Simulation summary

According to DFT (r2SCAN), tetragonal samarium iron carbide (SmFe2C2) (I4/mmm) (+3% biaxial strain in the (100) plane) (remark: doubtful) has a magnetic moment per atom of 0.94 Bohr magnetons per atom.

According to v2-sregTM, trigonal lithium manganese iridium oxide (LiMnIrO6) (P-31c) (remark: doubtful) has a magnetic moment per atom of 0.11 Bohr magnetons per atom.